DFT results

crystal	space group	functional	result
AgNi2Si4	R-3m	r2SCAN with the coupling to phonons	Sommerfeld coefficient γ (r2SCAN, SOC-corrected where applicable) 4.60 mJ/(mol K²)
SnCdGeSbP	P1	HSE06	volume 26.2 Å3/atom
BeZnS2	R3m	r²SCAN	volume 17.0 Å3/atom
CdAg2SiTeSe3	P1	r2SCANh	calculated electronic band gap 1.70 eV